Calculated properties

Crystal; Space group; Method; Result
spinel CuFeRh4S8; F-43m; r2SCAN meta-GGA; mean electron mass 6.30 electron masses
SrAuBi3; Pmn21; r²SCAN+rVV10; states at Fermi level with spin-orbit coupling 0.36 per eV per atom